First-principles data

Crystal, Space group, Functional, ΔE_f [eV atom⁻¹]
Te4O9, #148, r2SCAN+D4, -1.08
Pa, #139, DFT (r2SCAN), 0.00
BiTlCl6, #12, vdW-DF3-opt2, -0.94
InPd6Po, #123, DFT (r2SCAN), -0.32